First-principles data

| crystal | symmetry | system | method | V/N [Å3/atom] |
|---|---|---|---|---|
| ZrTiN2O | Fmm2 | - | r2SCAN meta-GGA | 16 |
| TlSe-type In0.5Ga0.5Te | I4/mcm | at p = 2 GPa | DFT-LDA | 27 |
| Hf2NbC3 | P-3m1 | uniaxially strained by +0.8% along [0001] | HSE06 hybrid DFT | 12 |
| ordered Ge0.25Si0.75 | Pmma | - | DFT (PBEsol) | 21 |